Calculated properties

## rutile germanium(IV) oxide, N in an interstitial position
r²SCAN results
Bader charge of the N atom in charge state +3: 0.38 e